Calculated properties

Within r2SCAN meta-GGA, UPuFeRu [F-43m] is found to have a unscreened plasma energy of free electrons of 3.17 eV, a lowest plasmon of 14.57 eV, a sunlight absorbed by an opaque piece of 34 %, a daylight through a 10 nm film of 8 % and a mean interband ε2 from 800 to 2500 nm of 53.
Within r2SCAN meta-GGA, Hf5Ge2Si2 [Cmce] is found to have a unscreened plasma energy of free electrons of 2.78 eV, a least unscreened plasma energy over polarisations of 2.60 eV, a lowest plasmon of 18.57 eV, a sunlight absorbed by an opaque piece of 48 %, a daylight through a 10 nm film of 28 % and a width of hyperbolic range of 0.00 eV.
Sn2Sc5Si2 [Cmce] was studied in r2SCAN meta-GGA, where its unscreened plasma energy of free electrons equals 2.36 eV, its least unscreened plasma energy over polarisations equals 1.63 eV, its lowest plasmon equals 15.06 eV, its sunlight absorbed by an opaque piece equals 49 %, its daylight through a 10 nm film equals 31 % and its width of hyperbolic range equals 0.00 eV.
Sc2SbSe [Pnma] was studied in r2SCAN meta-GGA, where its unscreened plasma energy of free electrons equals 2.08 eV, its least unscreened plasma energy over polarisations equals 1.51 eV, its lowest plasmon equals 17.23 eV, its sunlight absorbed by an opaque piece equals 60 %, its daylight through a 10 nm film equals 40 % and its width of hyperbolic range equals 0.00 eV.
CaZnGe [P63/mmc] was studied in r2SCAN meta-GGA, where its unscreened plasma energy of free electrons equals 2.61 eV, its least unscreened plasma energy over polarisations equals 2.12 eV, its lowest plasmon equals 13.34 eV, its sunlight absorbed by an opaque piece equals 56 %, its daylight through a 10 nm film equals 18 % and its width of hyperbolic range equals 0.00 eV.
Within r2SCAN meta-GGA, PtIrGe [F-43m] is found to have a unscreened plasma energy of free electrons of 7.28 eV, a lowest plasmon of 22.15 eV, a plasmonic quality −ε1/ε2 at 633 nm of 0.25, a sunlight absorbed by an opaque piece of 35 %, a daylight through a 10 nm film of 24 % and a mean interband ε2 from 800 to 2500 nm of 17.
Within r2SCAN meta-GGA, Zn6Hf5Sc [Immm] is found to have a unscreened plasma energy of free electrons of 2.83 eV, a least unscreened plasma energy over polarisations of 2.57 eV, a lowest plasmon of 14.90 eV, a sunlight absorbed by an opaque piece of 45 %, a daylight through a 10 nm film of 19 % and a width of hyperbolic range of 0.00 eV.
Within r2SCAN meta-GGA, Au6Pd2Y [C2/m] is found to have a unscreened plasma energy of free electrons of 5.23 eV, a least unscreened plasma energy over polarisations of 4.53 eV, a plasmonic quality −ε1/ε2 at 633 nm of 0.29, a sunlight absorbed by an opaque piece of 37 %, a daylight through a 10 nm film of 30 % and a width of hyperbolic range of 0.00 eV.
InZnAg5 [P4/mmm] was studied in r2SCAN meta-GGA, where its unscreened plasma energy of free electrons equals 8.39 eV, its least unscreened plasma energy over polarisations equals 7.74 eV, its lowest plasmon equals 7.20 eV, its plasmonic quality −ε1/ε2 at 633 nm equals 4.0, its sunlight absorbed by an opaque piece equals 12 % and its daylight through a 10 nm film equals 46 %.
Within r2SCAN meta-GGA, ZnNbTi2 [P4/mmm] is found to have a unscreened plasma energy of free electrons of 3.26 eV, a least unscreened plasma energy over polarisations of 1.80 eV, a lowest plasmon of 17.79 eV, a sunlight absorbed by an opaque piece of 42 %, a daylight through a 10 nm film of 18 % and a width of hyperbolic range of 0.00 eV.
Y2RuIrGe2 [Pmc21] was studied in r2SCAN meta-GGA, where its unscreened plasma energy of free electrons equals 2.30 eV, its least unscreened plasma energy over polarisations equals 1.56 eV, its lowest plasmon equals 17.00 eV, its sunlight absorbed by an opaque piece equals 51 %, its daylight through a 10 nm film equals 28 % and its width of hyperbolic range equals 0.00 eV.
Within r2SCAN meta-GGA, Pd4LaBa5 [C2/m] is found to have a unscreened plasma energy of free electrons of 2.33 eV, a least unscreened plasma energy over polarisations of 2.28 eV, a lowest plasmon of 6.58 eV, a plasmonic quality −ε1/ε2 at 633 nm of 0.05, a sunlight absorbed by an opaque piece of 52 % and a daylight through a 10 nm film of 42 %.
Within r2SCAN meta-GGA, AlAgTi2 [P4/mmm] is found to have a unscreened plasma energy of free electrons of 4.59 eV, a least unscreened plasma energy over polarisations of 3.65 eV, a lowest plasmon of 14.85 eV, a sunlight absorbed by an opaque piece of 44 %, a daylight through a 10 nm film of 29 % and a width of hyperbolic range of 0.00 eV.
Within r2SCAN meta-GGA, Ga3IrY [P21/m] is found to have a unscreened plasma energy of free electrons of 4.31 eV, a least unscreened plasma energy over polarisations of 2.67 eV, a lowest plasmon of 14.90 eV, a plasmonic quality −ε1/ε2 at 633 nm of 0.00, a sunlight absorbed by an opaque piece of 41 % and a daylight through a 10 nm film of 25 %.
FeLaBN [P4/nmm] was studied in r2SCAN meta-GGA, where its unscreened plasma energy of free electrons equals 2.70 eV, its least unscreened plasma energy over polarisations equals 1.55 eV, its lowest plasmon equals 13.61 eV, its sunlight absorbed by an opaque piece equals 52 %, its daylight through a 10 nm film equals 32 % and its width of hyperbolic range equals 0.00 eV.
BiCa4AsN [Cmcm] was studied in r2SCAN+rVV10, where its unscreened plasma energy of free electrons equals 2.44 eV, its least unscreened plasma energy over polarisations equals 2.07 eV, its lowest plasmon equals 1.58 eV, its width of clear window above plasmon equals 1.10 eV, its sunlight absorbed by an opaque piece equals 68 % and its daylight through a 10 nm film equals 92 %.